Simulation summary

Q: What does HSE give for Au in an interstitial position in monoclinic HfO2 (spin state with total moment 0 μB for defect charge +1 and 1 μB for defect charge 0) (remark: one charge is never the lowest (negative U); such barriers missed their lab check, and real ones can be far lower)?
A: The E_b (Marcus), electron capture, q = +1 is 0.04 eV.